Calculated properties

crystal; symmetry; case; method; remark; result
In2BiTe; R-3m; -; r²SCAN+rVV10; -; "elongation of the equilibrium morphology 1; flatness of the crystal's equilibrium form 1.015; Wulff-shape surface energy Σγ_hkl A_hkl/ΣA_hkl 0.41 J m-2; nanoparticle formation energy (size 5 nm) -0.086 eV atom⁻¹"
Cs₃Ca₂F₇; #139; -; DD-r²SCANH with spin-orbit coupling; -; offset of the lowest direct gap above the band gap computed with DD-r²SCANH 0.07 eV
strontium copper tellurate (Sr₂CuTeO₆); #87; (112) surface; r²SCAN+U; -; ionisation energy 6.5 eV
Ho3ONSe2; C2/m; -; DD-RSH-CAM; 4f levels left out; calculated DD-RSH-CAM direct–fundamental gap difference Eg,dir − Eg 0.00 eV
δ′-dititanium nitride; -; -; DFT (r2SCAN); -; "elongation of the equilibrium morphology 1.01; flatness of the crystal's equilibrium form 1; area fraction of the dominant facet family in the Wulff shape 54 %; Wulff-shape surface energy Σγ_hkl A_hkl/ΣA_hkl 2.18 J m-2; nanoparticle formation energy (size 5 nm) -1.205 eV atom⁻¹; sphericity of the Wulff shape 0.87"
Ca3Ga2O6; I4/mmm; -; DFT (PBEsol); -; "shear modulus G 44 GPa; modulus of elasticity in tension 120 GPa"
4H-zinc monosulfide; -; -; an optimally tuned hybrid (PBE-based, with a spin-orbit correction); -; excess of the minimum direct energy gap over Eg as predicted by the optimally tuned hybrid 0.00 eV
TlBa₃OTe; #63; spin polarisation off; r²SCAN+rVV10; -; formation energy from the elements -1.8 eV atom⁻¹
Mg₃WO₆; #14; -; hybrid DFT (HSE06); -; calculated electronic band gap 4.7 eV
Li₂SrI₄; #62; -; r²SCAN+rVV10; -; total magnetic moment per atom 0.0 μ_B/atom
MnP-type PdSi; Pnma; (011) surface; DFT (r2SCAN); -; CO adsorption energy (r2SCAN) -0.667 eV
ordered Ga₀.₁₂₅Al₀.₈₇₅Si₂O₆; #1; -; hybrid DFT (HSE06); -; calculated electronic band gap 5.6 eV